Simulation summary

[r2SCAN meta-GGA] amorphous InGaZnO4 of low density (4.75 g/cm³), In atom (bonded to 5 O at 2.09 to 2.21 Å), defect-free, quenched sample 3 (remark: such values missed their lab check, which had only other elements; a learned potential made the glass): indium-115 quadrupolar coupling C_Q = 172 MHz, electric-field-gradient (EFG) asymmetry η = 0.52